compound, space group, system, method, remark, result
LaRhPdSbAs, #129, "(100) face, film thickness 17.9 Å", r2SCAN+SOC, -, electronic density of states near the Fermi level (within about 0.2 eV) 0.508 states/eV per atom
Nb5Mo4Fe, #123, "(101) face, film thickness 9.3 Å", GGA-PBEsol, doubtful, electronic density of states near the Fermi level (within about 0.2 eV) 0.960 states/eV per atom; highest spin magnetic moment among all atomic sites 0.516 Bohr magnetons
ScInO, #166, "(10-11) face, film thickness 5.9 Å", GGA-PBEsol, -, electronic density of states near the Fermi level (within about 0.2 eV) 0.307 states/eV per atom
La4Sc, #139, "(101) face, film thickness 7.2 Å", HSE, -, electronic density of states near the Fermi level (within about 0.2 eV) 1.309 states/eV per atom
CrIrNi, P21/m, "(010) surface, 10.4 Å film", r²SCAN, -, electronic density of states near the Fermi level (within about 0.2 eV) 0.907 states/eV per atom
Ba2LaO3, -, "(001) film, about 12 Å thick (on the ordered crystal's own axes), with Ca for the outermost Ba", GGA-PBEsol, -, electronic density of states near the Fermi level (within about 0.2 eV) 0.358 states/eV per atom
WRu5Al4, #123, -, r2SCAN+SOC, -, electronic density of states near the Fermi level (within about 0.2 eV) 0.701 states/eV per atom
FeRhSe2, #115, "isolated sheet, 1 ML", r2SCAN-L, -, electronic density of states near the Fermi level (within about 0.2 eV) 0.436 states/eV per atom
Ti2Pt3Zn2, #166, "(0001) face, film thickness 6.6 Å", r²SCAN, -, electronic density of states near the Fermi level (within about 0.2 eV) 0.576 states/eV per atom
Sr3Au2Sn, #123, "(101) face, film thickness 3.6 Å", GGA-PBEsol, doubtful, electronic density of states near the Fermi level (within about 0.2 eV) 0.671 states/eV per atom
Hf5TiN5, #12, "(100) face, film thickness 9.4 Å", r²SCAN, -, electronic density of states near the Fermi level (within about 0.2 eV) 0.447 states/eV per atom
CoNi2Sn4, C2/m, "(110) surface, 7.6 Å film", DFT-LDA, -, electronic density of states near the Fermi level (within about 0.2 eV) 0.788 states/eV per atom
CeAgPb, #186, -, HSE12s, -, electronic density of states near the Fermi level (within about 0.2 eV) 0.129 states/eV per atom; spin polarization around the Fermi energy 37.81 %; highest spin magnetic moment among all atomic sites 1.018 Bohr magnetons
WMo, P4/nmm, "(100) surface, 8.9 Å film", HSE, doubtful, electronic density of states near the Fermi level (within about 0.2 eV) 0.648 states/eV per atom
Ti8Ir2Ga, #12, "(110) face, film thickness 4.1 Å", DFT-LDA, -, electronic density of states near the Fermi level (within about 0.2 eV) 1.318 states/eV per atom
Hf3P, #63, "(010) face, film thickness 10.2 Å", r2SCAN+SOC, -, electronic density of states near the Fermi level (within about 0.2 eV) 0.888 states/eV per atom
ordered Ta0.875Nb0.125, #139, -, r²SCAN, -, electronic density of states near the Fermi level (within about 0.2 eV) 1.310 states/eV per atom
Mg3Hf3Zr, P63/m, "(0001) surface, 7.4 Å film", N12, -, electronic density of states near the Fermi level (within about 0.2 eV) 1.007 states/eV per atom
Ti3Te, #221, "(111) face, film thickness 7.1 Å", DFT-LDA, -, electronic density of states near the Fermi level (within about 0.2 eV) 1.506 states/eV per atom
MgRuAs, #189, "(10-10) face, film thickness 5.8 Å", DFT-LDA, -, electronic density of states near the Fermi level (within about 0.2 eV) 0.829 states/eV per atom
CN, -, "(010)-oriented film, thickness ≈ 11 Å, Ge substituted for the outermost C", N12, -, electronic density of states near the Fermi level (within about 0.2 eV) 0.180 states/eV per atom
Au4InGa2, #166, -, r²SCAN, -, electronic density of states near the Fermi level (within about 0.2 eV) 0.366 states/eV per atom
MgTiAu4, -, "(010)-oriented film, thickness ≈ 9 Å, indexed as {001} in the underlying tetragonal cell, Ag substituted for the outermost Au", GGA-PBEsol, -, electronic density of states near the Fermi level (within about 0.2 eV) 0.816 states/eV per atom
Co2Pt2NiAl, #12, "(010) face, film thickness 5.5 Å", r2SCAN+rVV10, -, electronic density of states near the Fermi level (within about 0.2 eV) 0.694 states/eV per atom; spin polarization around the Fermi energy -48.23 %; highest spin magnetic moment among all atomic sites 2.072 Bohr magnetons